Simulation summary

With r²SCAN+U, we obtain for Be2CrF7 (No. 148) a formation energy from the elements of -3.31 eV atom⁻¹.
With r²SCAN+rVV10, we obtain for AgScSe2 (No. 166) a formation energy from the elements of -1.25 eV atom⁻¹.
Calculations on calcium ferrite (No. 227) with r²SCAN+U yield a formation energy from the elements of -2.11 eV atom⁻¹. In the lab, CaFe2O4 (Pnma) shows a formation enthalpy of -363.37 kcal/mol (298 K).
With r2SCAN, we obtain for Cs2MgPuO6 (No. 139) a formation energy from the elements of -2.13 eV atom⁻¹.
With HSEsol, we obtain for cubic perovskite cesium tin bromide a formation energy from the elements of -1.30 eV atom⁻¹.
Calculations on Na2LiTlF6 (No. 148) with r2SCAN yield a formation energy from the elements of -2.62 eV atom⁻¹.
Calculations on chromium oxyhydroxide (No. 62) with PBE yield a formation energy from the elements of -1.61 eV atom⁻¹. Experiment gives Cr2O3(H2O) (phase not stated) a formation enthalpy of -358 kcal/mol (298 K).
With r²SCAN+rVV10, we obtain for KZn2Sb2 (No. 139) a formation energy from the elements of -0.32 eV atom⁻¹.
With r2SCAN, we obtain for LaAu2Cd (No. 225) a formation energy from the elements of -0.70 eV atom⁻¹.
With r²SCAN+rVV10, we obtain for KMnFeP2 (No. 67) a formation energy from the elements of -0.59 eV atom⁻¹.
Calculations on KCaH3 (No. 62) with PBE yield a formation energy from the elements of -0.38 eV atom⁻¹.
Calculations on lithium hydride (No. 225) with PBE yield a formation energy from the elements of -0.42 eV atom⁻¹. In experiments on it, the formation enthalpy is -91 kJ/mol (NaCl type, 298 K).
With r2SCAN, we obtain for KFeF4 (R3m) a formation energy from the elements of -2.79 eV atom⁻¹.
Calculations on Cs4Mg2MoP4 (No. 111) with r2SCAN yield a formation energy from the elements of -0.55 eV atom⁻¹.
Calculations on ordered MnIn0.25Al0.75 (No. 123) with r2SCAN yield a formation energy from the elements of -0.23 eV atom⁻¹.
With PBE, we obtain for wakefieldite (yttrium orthovanadate) a formation energy from the elements of -3.05 eV atom⁻¹.